| crystal | space group | case | theory | remark | result |
|---|---|---|---|---|---|
| S6Sn2Zr | C2/m | 2D slab, 2-layer | MACE-MPA-0+D3(BJ) (machine-learned potential) | - | cleaving energy 0.40 J m⁻² |
| In2GaAsP2 | Cc | (010) surface, 18.5 Å film | PBEsol | - | surface energy per unit area 0.68 J m⁻² |
| SrPd2Ge2 | I4/mmm | As substituting for Ge, 1 in 10 | r²SCAN | - | unit-cell edge length a 4.404 Å; unit-cell parameter c 10.27 Å; ⟨d_NN⟩ (dopant site, 5-fold coordination) 2.595 Å; ΔV_atom/V_atom 0.040 % |
| elpasolite Cl6Cs2KSc | Fm-3m | (110) face, film 15.7 angstroms in thickness | LDA | doubtful: it includes the strain energy of another functional's geometry | surface energy per unit area 0.22 J m⁻² |